Simulation summary

We ran DFT-HSE06 on MgC2 in P42/mnm (+3% biaxial strain in the (100) plane, other dimensions held) and found that its calculated min. direct gap is 4.178 eV, its strain energy is 10.98 meV per atom and its mean in-plane normal stress in the tension-positive convention is 4.400 GPa.

When reidite (zirconium silicate) in I4₁/a, tetragonal (external pressure of 16 GPa) is calculated with DFT-r2SCAN, the calculated min. direct gap is 5.024 eV.

We ran DFT-HSE06 on CoNi in Pm3̄m, cubic (remark: doubtful: it includes the strain energy of another functional's geometry) and found that its total-energy difference E − E_P4/nmm is 9.33 meV per atom.

We ran MVS on Fe₂Co₃ in R3̄m, rhombohedral and found that its magnetization M is 2.30 μ_B/atom.

We ran DFT-PBEsol on SnGe₂Pb₂ in Imm2, orthorhombic and found that its cell volume per atom is 32.1 Å³/atom.

We ran PET-OMat-S (machine-learned potential) on Zn₆SSe₂Te₃ in Pm, monoclinic (+3% isotropic strain within the (001) plane) and found that its strain energy is 14.41 meV per atom and its mean in-plane normal stress in the tension-positive convention is 2.844 GPa.

We ran DFT-PBEsol on LaPd in Pnma (on the lattice of PuPd) and found that its bulk modulus B is 119 GPa.

When antiperovskite La3InN in Pm-3m (+3% biaxial strain in the (001) plane) is calculated with DFT-r2SCAN, the density is 6.398 g/cm³, the nearest-neighbor distance averaged over all atoms is 2.801 Å, the smallest first-neighbour distance of lanthanum is 2.528 Å, the largest La–ligand distance in the first coordination shell is 2.646 Å and the out-of-plane strain normal to (001) is -1.608 %. In experiments on unstrained La3InN (cubic, Pm-3m), the density is 6.821 g/cm³ (calculated from X-ray lattice parameter).

When Ba₃Ta₂CrO₉ in P3̄m1, trigonal (uniaxially strained by -2% along [0001]) is calculated with DFT-HSE06, the average DOS within approximately ±0.4 eV of the Fermi level is 0.105 states/eV per atom, the spin polarization around the Fermi energy is -89.16 % and the largest atomic spin magnetic moment is 2.443 μB.

We ran SevenNet-0+D3(BJ) (machine-learned potential) on C₄H₆I₂N₂Zn in Cmcm, orthorhombic (external pressure of 2 GPa) (remark: without LO-TO splitting) and found that its highest-frequency Γ mode without LO–TO splitting is 3222 cm⁻¹.

When cubic BTO is calculated with HISS, the calculated energy gap is 3.99 eV. Experimentally, it has a band gap of 3.41 eV (thermal gap from high-temperature equilibrium conductivity (above 600 C), conductivity minimum vs PO2).

When ordered MoOI₀.₅Cl₃.₅ in P1, triclinic is calculated with r2SCAN+rVV10, the largest O–ligand distance in the first coordination shell is 1.701 Å.